Computed values

Within GGA-PBEsol, cubic Al1 P1 in F-43m (tensile axis ∥ [100], all other σij = 0) (remark: past the first instability in r2SCAN) is found to have a true stress at 32.5% tensile strain of 29.9 GPa, a true stress at 35% tensile strain of 29.7 GPa and a true stress at 37.5% tensile strain of 27.2 GPa.
Within PBEsol (partly with r2SCAN force constants) + T-matrix, W on In's site in ZnInGaO4 in R3m (ordered model, charge +2, 1 unpaired electron) (remark: not checked against measurements; the defect's scattering is probably a little low; a charged defect's resonance can depend on the cell's size; leaves out scattering by the defect's spin or reorientation; the change in the bonds probably reaches beyond the atoms calculated; the real, disordered material conducts heat much less well; sensitive to a small gap between the defect's levels) is found to have a lowest resonant phonon-scattering frequency, sharp or broad, from the scattering phase shifts of 2.0 THz.
Within PBEsol ΔSCF on r2SCAN+rVV10 geometries, a Cl atom (in Cl3Zr; bonded to Zr; one of 2 alike) of reacted ZrCl4 (split into Cl3Zr (on Al and O) and Cl (on Al)) on bare amorphous Al2O3 substrate (0.90 nm⁻² coverage) (remark: not checked against measurements; one small patch, and a learned potential made the glass; other products may be lower) is found to have a Cl 2p3/2 binding energy minus that of Cl bonded to Zr in gaseous ZrCl4 of -1.09 eV.
Within r2SCAN-D4//ωB97X-D3(BJ), the gas-phase dissociative ionization e⁻ + GaMe2(hmds) → GaMe(hmds)⁺ + CH3 + 2 e⁻ (hmds: bis(trimethylsilyl)amido) (remark: not checked against measurements) is found to have a thermochemical onset at 0 K of 8.45 eV.
Within RPBE//rev-vdW-DF2, the reaction SiI3N(C(CH3)(NCH3))(CH3)* → SiI2N(C(CH3)(NCH3))(CH3)* + I* on Co/Si-terminated CoSi2(110) (remark: the saddle has no imaginary mode on a rigid slab; DFT didn't follow the whole path) is found to have a transition-state energy relative to the gas-phase reactant of 1.41 eV.
A nickel substitutional on titanium in orthorhombic Si1 Ti1 in Pnma was studied in RPBE on r2SCAN geometries (remark: not checked against measurements), where its solution energy of Ni relative to bulk Ni and bulk Ti equals 2.13 eV.
Within RPBE//r2SCAN+rVV10, the etch reaction InF3(s) + 3 iPrOH(g) → In(OiPr)3(g) + 3 HF(g) of solid InF3 in R-3c (remark: only r2SCAN+rVV10 has a lab check's verdict) is found to have an overall ΔE per removed atom of 3.13 eV.
Within r2SCAN+rVV10, an O vacancy near the a-SiO2/monolayer-MoS2 interface (8.0 Å into the amorphous SiO2 from interface 1, total charge 0, reaction: Si-Si + a free H atom → Si• + H-Si, or a bridge of H) (remark: one path at one site in one model; may include a change elsewhere in the stack; the start is hardly a minimum; not checked against measurements) is found to have a relative energy of the initial state, neutral site plus free H atom as reference of -0.08 eV.
The reaction O-H* + O-SnCl3* → (O)2SnCl2* + HCl (later ligand exchange; following O-H* + SnCl4 → O-SnCl3* + HCl; the grafted Sn is bonded to one O and one OH of the surface) on amorphous SiO2 with 4.1×10¹⁴ OH/cm² (lateral cell area of 1.45 nm²) was studied in r2SCAN+rVV10 (remark: one patch of a glass that a learned potential made), where its d(H–Cl) at the TS (bond formed) equals 1.66 Å, its TS bond length of the O–H bond that is cleaved equals 1.11 Å, its TS bond length of the Sn–Cl bond that is cleaved equals 3.02 Å and its lower bound on ν‡ (imaginary mode, absolute value) equals 108 cm^-1.
the aqueous conversion of [Pb(C3H3O4)(H2O)3]⁺ (roughly square pyramidal, singlet, ligand bound by 2 carboxyl O, protonated at carboxyl O) to [Pb(C3H3O4)(H2O)5]⁺ (capped trigonal prismatic, singlet, ligand bound by 2 carboxyl O, protonated at carboxyl O) (balanced by liquid water; ligand, in any protonation state: malonate) was studied in ωB97M-V/SMD//B3LYP-D4 with no outer waters (remark: not checked against measurements), where its change in standard Gibbs free energy at 25 °C equals 13.2 kJ/mol.
Within LAK on r2SCAN geometries, a Zn atom (bonded to 4 O; 3.36 Å from the defect) at an O vacancy with one H 2.1 Å away (charge -1; as H on metal; the missing O was bonded to 2 Ga and 1 Zn; the metals nearest to the vacant site are Ga at 1.6 Å, Zn at 1.9 Å, Ga at 1.9 Å, Ga at 2.7 Å and Zn at 3.4 Å) in non-crystalline In–Ga–Zn oxide with [In]:[Ga]:[Zn] = 2:1:1 (remark: such values missed their lab check; a learned potential made the glass; it may ionize in a larger cell; metals trap two of the electrons, and in HSE06 such forms are almost never as stable as charge +1) is found to have a ⁶⁷Zn C_Q of -7.7 MHz.
A vacancy of P next to interstitial H in zinc-blende GaP in F-43m (charge -1, Cs symmetry, local vibrational mode: the 2nd highest of 3, a bend or wag of H across its bond to Ga) was studied in r²SCAN, where its wave number within the harmonic approximation equals 605 cm^-1, its harmonic vibrational frequency (64-site supercell, single k-point) equals 635 cm^-1 and its harmonic vibrational frequency of the deuterated defect (H → D) equals 452 cm^-1.
V_O near the a-SiO2/a-InGaZnO4 interface (0.7 Å into the a-InGaZnO4 from interface 2) was studied in TASK (remark: one site in one model; one charge is only metastable; the glass itself may hold the carrier; the same calculation in HSE06 missed its lab check), where its ε(0/-1) − E_VBM, a-InGaZnO4 equals 3.19 eV.
Within r2SCAN-D4/SMD//B3LYP-D4, Ta-O bond breaking by F⁻(aq) in Ta2O5 modeled as a TaO(OH)2-OTaO(OH)2 cluster (1 more explicit water molecule(s), etchant 1 M, mechanism in which the metal first takes up the new group) (remark: this method missed its lab check; includes the metal's uptake of water; the metal may hold too few waters; with so few waters the separated reactants lie too high, so the etchant seems too reactive; forms with a further bridge, which can be much lower, were left out) is found to have a G_rel of the reactant complex (RC) at 25 °C, with the infinitely separated reactants set to zero of -52.1 kJ/mol, a relative free energy of the pre-cleavage intermediate carrying a new non-aqua ligand on the metal (25 °C, sum of isolated reactants set to zero) of -106.7 kJ/mol, a G_rel(TS2) at 25 °C (Ta–O bond rupture, isolated reactants = 0) of -62.9 kJ/mol and a ΔGPC relative to isolated reactants (T = 25 °C) of -68.2 kJ/mol.
polar o-HfO2 co-doped on the cation sublattice with Mg (6.25%) and Nb (12.5%) (fully relaxed, single Hf26Nb4Mg2O64 SQS) was studied in HSE (remark: not checked against measurements), where its calculated band-gap energy (counting any defect levels) equals 4.5 eV.
A C atom (bonded to 3 H and Al; C-Al 1.98 Å) of intact adsorbed AlMe2(OiPr) on hydroxylated (-111) surface of monoclinic ZrO2 with 4.5 bridging OH groups per nm² (0.75 nm⁻² coverage) was studied in r2SCAN on r2SCAN+rVV10 geometries (remark: a bond of the surface opens), where its initial-state Bader charge of C (no core hole) equals -0.64 e, its Bader charge on C in the core-hole state, including the charge of the hole equals -1.33 e and its ΔN_Bader of the adsorbate (core-hole state minus ground state, overestimates charge transfer) equals 0.11.
Within transition-state theory on rev-vdW-DF2//r2SCAN+rVV10, the reaction Si-H* + Ge(OEt)4 → Si-Ge(OEt)3* + EtOH (ligand exchange on a hydrogen-ended surface) on Si(100)-2×1 slab with the dangling bond of every dimer atom saturated by one H (lateral cell size 1.18 nm²) (remark: not checked against measurements; crowded by its periodic images) is found to have a log10(kf/s⁻¹) at 100 °C starting from the adsorbed pre-reaction complex of -5.1, a log10(kf/s⁻¹) at 200 °C starting from the adsorbed pre-reaction complex of -1.3, a log10(kf/s⁻¹) at 300 °C starting from the adsorbed pre-reaction complex of 1.2 and a log10(kf/s⁻¹) at 400 °C starting from the adsorbed pre-reaction complex of 2.9.
A magnesium substitutional on boron in h-BN (at the measured lattice, charge 0, spin 1/2, about C1 symmetry, nucleus: B with 3 N at 1.43 to 1.45 Å, 1.43 Å from the atom with the most spin) was studied in HSE (remark: in a test radical the isotropic part was over 25% off the all-electron value), where its smallest-magnitude principal value of the ¹¹B hyperfine tensor equals -1.37 MHz, its ¹¹B principal hyperfine component A2 (intermediate in magnitude) equals -15.1 MHz, its boron-11 HFC principal value (largest in magnitude) equals -18.2 MHz and its part of the ¹¹B hyperfine constant a_iso due to core-electron spin polarization equals 0.17 MHz.
Within harmonic transition-state theory on r2SCAN+rVV10//rev-vdW-DF2, the reaction Zr(CH3C(CH2)CH3)CpCl2* → ZrCpCl2* + CH3C(CH2)CH3* on Al-terminated D023-ZrAl3(110) (remark: the same calculation in rev-vdW-DF2 missed its lab check on barriers; a bond is so stretched that an adsorbate may be little more than its pieces) is found to have a lg(k_fwd/s⁻¹) at 200 °C of 9.0, a lg(k_fwd/s⁻¹) at 300 °C of 9.7 and a lg(k_fwd/s⁻¹) at 400 °C of 10.2.
An O atom (bonded to 1 H at 0.97 Å, 1 Ga at 1.95 Å and 2 Zn at 2.02 to 2.10 Å; bonded to the added H; 2.4 Å into the amorphous InGa3Zn2O8 from the interface) at W on Ga's site with added H (charge +4; 2.5 Å into the amorphous InGa3Zn2O8 from the interface) in a stack of a-Al2O3 on a-InGa3Zn2O8 was studied in HSE06 ΔSCF (remark: atoms' shifts narrowly missed their lab check; one small model of the interface; includes a wider rearrangement of the stack; an unsure alignment; a lower structure may be missing), where its XPS binding-energy shift of O 1s from the same atom's defect-free value equals 3.25 eV.
Within optB88-vdW//rev-vdW-DF2, SiH2CH3 on Si-terminated C54 TiSi2(111) with 8.8 preadsorbed Si atoms per nm² (lateral cell area: 1.36 nm²) (remark: the same calculation in rev-vdW-DF2 missed its lab check on clean surfaces) is found to have a formation energy taking CH4(g), SiH4(g) and H2(g) as reference states of -0.46 eV and a shift in adsorption energy vs. the clean surface (positive if weaker) of -0.21 eV.
Within PBEsol ΔSCF on HSE06 geometries, an O atom (bonded to 2 Al at 1.83 to 1.85 Å and 2 In at 2.26 to 2.34 Å; 4.0 Å from the defect's centre; at the interface) at an O vacancy with 2 N in place of 2 O beside it (charge +4; 0.9 Å into the amorphous Al2O3 from the interface) in a stack of amorphous Al2O3 on bixbyite In2O3(001) (remark: atoms' shifts narrowly missed their lab check; one small model of the interface; includes a wider rearrangement of the stack; atoms move off their sites) is found to have a XPS binding-energy shift of O 1s from the same atom's defect-free value of 1.49 eV, an initial-state contribution to the O 1s core-level shift relative to the same atom without the defect of 1.53 eV and a final-state (screening) contribution to the O 1s binding energy shift relative to the same atom in the defect-free structure of -0.04 eV.
Within RPBE ΔSCF on r2SCAN+rVV10 geometries, a surface Al atom (bonded to 7 Al, and to N of the adsorbate; level with the adsorbate-free surface's top heavy atom) beside the adsorbed product of the step N2H4 → NHNH2* + H* (N2H4 dissociates at a bond to H) on adsorbate-free Al(111) (0.91 nm⁻² coverage) (remark: its lab check passed, but had no case like this; the product may have lower forms) is found to have an Al 2p3/2 core-level binding energy (CLBE, Fermi-level reference, aligned to one measured peak) of 72.95 eV and a ΔEB(Al 2p3/2) relative to the substrate line of 0.30 eV.
Within r2SCAN with half a core hole, the O atom (of those within 4 Å) whose 1s level changes most at an O vacancy (charge +2) in amorphous ternary oxide containing indium and zinc in a mole ratio of 1 to 2 (remark: such values missed their lab check; a learned potential made the glass; some sites aren't minima in HSE06; some sites include a lasting rearrangement of the glass) is found to have a ΔE_onset (O K-edge XAS, same atom with defect minus without, max over 31 sites) of 0.37 eV, a site-to-site variation in the shift of the oxygen K-edge onset (1σ, 31 sites) of 0.35 eV, an O K-edge onset shift relative to the same atom without the defect, averaged over the 3 sites bonded to 2 In and 1 Zn of -0.32 eV, an O K-edge onset shift relative to the same atom without the defect, averaged over the 8 sites bonded to 2 In and 2 Zn of -0.16 eV, an O K-edge onset shift relative to the same atom without the defect, averaged over the 10 sites bonded to 1 In and 3 Zn of -0.13 eV and a per-atom defect-induced shift of the O K-edge onset, averaged over the 5 O sites coordinated by 4 Zn of -0.40 eV.
Within r2SCAN+rVV10, the etch step (*Ge)(*GeH)2Ge• + CH2F2(g) → (*Ge)(*GeH)2GeF + CH2F(g) (the dangling bond taking F from CH2F2) on Ge(110) surface with each topmost Ge atom bonded to one H atom (1.36 nm² slab model) (remark: its k-points omit Γ, so the gap may be too wide) is found to have a position of the slab's lowest empty electronic level after the step and loss of any gaseous product (vacuum level set to zero) of -3.05 eV.
Within HSE06 (partly with r2SCAN force constants) + T-matrix and Boltzmann transport, a copper substitutional on gallium in alpha-Ga2O3 (neutral charge state, spin moment 2 μB, defect density 1×10²⁰ cm⁻³, orientationally averaged) (remark: the same calculation in r2SCAN missed its lab check; leaves out scattering by the defect's spin or reorientation) is found to have a lattice thermal conductivity κL at 300 K in the mass-only approximation for defect scattering of 14.7 W/m-K and a lattice thermal conductivity κL at 300 K including only the force-constant perturbation of the defect of 14.5 W/m-K.
The 96 O atoms in amorphous ternary oxide containing indium and zinc in a mole ratio of 2 to 1 (defect-free quenched configuration #5) was studied in LAK on r2SCAN geometries (remark: such values missed their lab check; a learned potential made the glass), where its mean absolute C_Q(¹⁷O) (all sites) equals 2.58 MHz, its mean abs(C_Q) of ¹⁷O (19 sites, O–metal CN = 3) equals 4.14 MHz, its mean abs(C_Q) of ¹⁷O (74 sites, O–metal CN = 4) equals 2.19 MHz and its mean abs(C_Q) of ¹⁷O (3 sites, O–metal CN = 5) equals 2.32 MHz.
gas-phase PH3 activation by RhCl(PF3) through oxidative addition to yield RhH(PH2)Cl(PF3) was studied in PW6B95-D3(BJ)//ωB97X-D3(BJ) (remark: the same calculation in ωB97M-V missed its lab check on transition metals' reaction enthalpies; a species has a lower, rearranged form), where its ΔH_rxn at 298 K equals -139.5 kJ/mol.
The removal of one surface atom as GeF4(g) on HF/GeO2(110) (rutile, 8.4 molecules nm⁻² adsorbed on the clean surface) (A = 1.07 nm² per surface cell) was studied in HSE06//r2SCAN+rVV10 (remark: not checked against measurements; an upper bound; sensitive to the slab's thickness), where its energy cost of removal at the easiest site found, with any ligands abstracted from the surface equals 2.34 eV.
The silicon–boron complex (Si_Hf–B_Si) in zircon-type HfSiO4 (charge 0, spin 1/2, about C1 symmetry, nucleus: Si with 4 O at 1.59 to 1.66 Å, 3.13 Å from the atom with the most spin) was studied in HSE (remark: a lower, rearranged state exists; the isotropic part lacks core polarization), where its isotropic part of the ²⁹Si hyperfine tensor equals 7.32 MHz and its anisotropic ²⁹Si hyperfine constant b (A∥ = a + 2b) equals 0.81 MHz.
Within harmonic transition-state theory on RPBE//rev-vdW-DF2, adsorbed HCOOH splitting into adsorbed HCO and OH on Ir(111) predosed with 1.9 (Cp) per nm² (lateral cell area: 1.61 nm²) (remark: the layer has a lower arrangement that the search missed; the reactant is unbound in this method, so this means little) is found to have a lg(k_fwd/s⁻¹) at 200 °C of 6.9, a lg(k_fwd/s⁻¹) at 300 °C of 7.7 and a lg(k_fwd/s⁻¹) at 400 °C of 8.3.
CdCl2 on ZrSe2 (antiparallel heterobilayer, AbC AcB stacking) (registry given bottom first, anions in caps, strained to a shared lattice constant a) was studied in rev-vdW-DF2 (remark: not checked against measurements; sensitive to the choice of valence shells), where its vertical separation between the closest atomic planes of neighboring layers equals 3.038 Å.